crystal & space group & case & method & remark & principal ²⁹Si hyperfine value (smallest in size) [MHz] & principal ²⁹Si hyperfine value (middle in size) [MHz] & principal ²⁹Si hyperfine value (largest in size) [MHz] \\
\hline
c-Si & - & In substitutional (In$_\text{Si}$), charge 0, spin 1/2, about Cs symmetry, nucleus: Si with 4 Si at 2.34 to 2.36 Å, 6.16 Å from the atom with the most spin & HSE06 & the cell is far too small for this state; the isotropic part lacks core polarization & 1.19 & 1.30 & -7.94 \\
alpha-quartz SiO$_2$ & - & substitutional Ag impurity at the Si site (Ag$_\text{Si}$), charge -2, spin 1/2, about C2 symmetry, nucleus: Si with 4 O at 1.56 to 1.65 Å, 3.16 Å from the atom with the most spin, mean of 2 alike & HSE06 & the isotropic part lacks core polarization & 0.98 & 3.68 & 4.52 \\
4H-SiC & P63mc & interstitial Fe, 4H polytype, charge +1, spin 3/2, about C3v symmetry, nucleus: Si with 4 C at 1.86 to 1.88 Å, 3.93 Å from the atom with the most spin, mean of 3 alike & HSE06 & the isotropic part lacks core polarization & -9.65 & -9.67 & -13.3 \\
β-Si$_3$N$_4$ & - & O-C pair (O$_\text{i}$–C$_\text{N}$), charge 0, spin 1/2, on the N site with 3 Si at a mean 1.74 Å, about Cs symmetry, nucleus: Si with 4 N at 1.73 to 1.74 Å, 4.81 Å from the atom with the most spin, mean of 2 alike & HSE06 & the isotropic part lacks core polarization & -4.46 & -4.56 & -6.28 \\